Computed values

formula	case	method	remark	result
amorphous In-Ga-Zn oxide (In:Ga:Zn = 3:2:1)	O atom (bonded to 2 In, 1 Ga and 1 Zn; 3.53 Å from the defect) at an O vacancy with one H 6.8 Å away (charge +1; as H on metal; the missing O was bonded to 2 In, 1 Ga and 1 Zn; the metals nearest to the vacant site are Zn at 1.9 Å, In at 1.9 Å, Ga at 2.3 Å, In at 2.5 Å and In at 3.4 Å)	HSE06 on r2SCAN geometries	such values missed their lab check; a learned potential made the glass; includes a lasting rearrangement of the glass	nuclear quadrupole coupling constant C_Q of ¹⁷O 2.15 MHz
amorphous 1:4:1 indium-gallium-zinc oxide	O atom (bonded to 3 Ga at 1.84 to 1.91 Å) (the 3rd highest in coupling of 3 such), defect-free, quenched sample 4	r²SCAN	such values missed their lab check; a learned potential made the glass	nuclear quadrupole coupling constant C_Q of ¹⁷O 3.95 MHz; quadrupolar asymmetry parameter ηQ 0.12
gallium zinc oxide (amorphous, 1 Ga per 5 Zn)	O atom (bonded to 4 Zn at 1.94 to 1.97 Å), defect-free, quenched sample 7	HSE06 on r2SCAN geometries	such values missed their lab check; a learned potential made the glass	nuclear quadrupole coupling constant C_Q of ¹⁷O 1.66 MHz
indium zinc oxide (amorphous, 1 In per 2 Zn)	O atom (bonded to 2 In and 2 Zn at 2.02 to 2.20 Å), defect-free, quenched sample 5	HSE06 on r2SCAN geometries	such values missed their lab check; a learned potential made the glass	nuclear quadrupole coupling constant C_Q of ¹⁷O -3.31 MHz
indium zinc oxide (amorphous, 5 In per 1 Zn)	O atom (bonded to 3 In; 2.57 Å from the defect) at an O vacancy holding one H (charge -1; as H on metal; the missing O was bonded to 3 In; nearest metals In at 1.7 Å, In at 2.0 Å, In at 2.3 Å, In at 2.9 Å and Zn at 3.4 Å)	r²SCAN	such values missed their lab check; a learned potential made the glass; the structure isn't a minimum in HSE06; it may ionize in a larger cell; metals trap two of the electrons, and in HSE06 such forms are almost never as stable as charge +1	nuclear quadrupole coupling constant C_Q of ¹⁷O 6.12 MHz; quadrupolar asymmetry parameter ηQ 0.30
amorphous 10:1:1 indium-gallium-zinc oxide	O atom (bonded to 2 In and 1 Zn; 3.81 Å from the defect) at an O vacancy with one H 2.5 Å away (charge -1; as H on metal; the missing O was bonded to 2 In and 1 Ga; the metals nearest to the vacant site are In at 1.4 Å, Ga at 1.6 Å, In at 2.2 Å, In at 3.2 Å and In at 3.5 Å)	LAK on r2SCAN geometries	such values missed their lab check; a learned potential made the glass; metals trap two of the electrons, and in HSE06 such forms are almost never as stable as charge +1	nuclear quadrupole coupling constant C_Q of ¹⁷O 3.29 MHz
indium gallium oxide (amorphous, 3 In per 1 Ga)	O atom (bonded to 4 In; 3.78 Å from the defect) at an O vacancy (charge 0; the missing O was bonded to 3 In; nearest metals In at 1.6 Å, In at 1.8 Å, In at 2.3 Å, Ga at 3.6 Å and In at 3.8 Å)	LAK on r2SCAN geometries	such values missed their lab check; a learned potential made the glass	nuclear quadrupole coupling constant C_Q of ¹⁷O 2.30 MHz
amorphous 3:1:1 indium-gallium-zinc oxide	O atom (bonded to 2 In, 1 Ga and 2 Zn; 2.91 Å from the defect) at an O vacancy (charge 0; the missing O was bonded to 2 In and 2 Zn; nearest metals Zn at 1.4 Å, Zn at 1.5 Å, In at 2.4 Å, In at 2.6 Å and Zn at 3.6 Å)	HSE06 on r2SCAN geometries	such values missed their lab check; a learned potential made the glass	nuclear quadrupole coupling constant C_Q of ¹⁷O 2.79 MHz
amorphous 1:1:2 indium-gallium-zinc oxide	O atom (of a hydroxyl; neighbours Zn at 2.01 Å (which has 4 O), Zn at 2.02 Å (4 O), Zn at 2.03 Å (3 O); H at 0.987 Å; 0.99 Å from the defect) at interstitial H (charge -1; as a hydroxyl; nearest metals Zn at 2.4 Å, Zn at 2.4 Å, Zn at 2.5 Å, Zn at 2.8 Å and In at 2.9 Å)	LAK on r2SCAN geometries	such values missed their lab check; a learned potential made the glass; it may ionize in a larger cell; metals trap two of the electrons, and in HSE06 such forms are almost never as stable as charge +1; includes a lasting rearrangement of the glass	nuclear quadrupole coupling constant C_Q of ¹⁷O -5.64 MHz; quadrupolar asymmetry parameter ηQ 0.13
amorphous In-Zn oxide (In:Zn = 2:1)	O atom (neighbours Zn at 1.92 Å (which has 4 O), In at 2.04 Å (5 O), In at 2.13 Å (6 O); 3.05 Å from the defect) at an O vacancy holding one H (charge -1; as H on metal; the missing O was bonded to 3 In and 1 Zn; nearest metals In at 1.8 Å, In at 2.3 Å, Zn at 2.7 Å, In at 3.7 Å and In at 3.8 Å)	HSE06 on r2SCAN geometries	such values missed their lab check; a learned potential made the glass; it may ionize in a larger cell; metals trap two of the electrons, and in HSE06 such forms are almost never as stable as charge +1	nuclear quadrupole coupling constant C_Q of ¹⁷O 3.69 MHz; quadrupolar asymmetry parameter ηQ 0.64
indium zinc oxide (amorphous, 1 In per 5 Zn)	O atom (bonded to 4 Zn at 1.97 to 2.05 Å), defect-free, quenched sample 5	r²SCAN	such values missed their lab check; a learned potential made the glass	nuclear quadrupole coupling constant C_Q of ¹⁷O 4.35 MHz; quadrupolar asymmetry parameter ηQ 0.61
amorphous In-Ga oxide (In:Ga = 1:2)	O atom (bonded to 2 In and 2 Ga; to 2 In and 1 Ga without the defect; 2.43 Å from the defect) at an O vacancy holding one H (charge +1; as H on metal; the missing O was bonded to 1 In and 3 Ga; nearest metals Ga at 1.9 Å, Ga at 1.9 Å, Ga at 2.4 Å, In at 2.7 Å and Ga at 3.2 Å)	LAK on r2SCAN geometries	such values missed their lab check; a learned potential made the glass; the sign means little, as η is near 1	nuclear quadrupole coupling constant C_Q of ¹⁷O 2.49 MHz